compound; space group; theory; mean distance from the Ga site to its 6 nearest neighbours [Å]
monoclinic Y2ScGaN4; P2/m; PBEsol; 2.271
monoclinic Ga2GeSiO7; Cm; PBE; 2.126
monoclinic GaScAlInN4; Cm; PBE; 2.163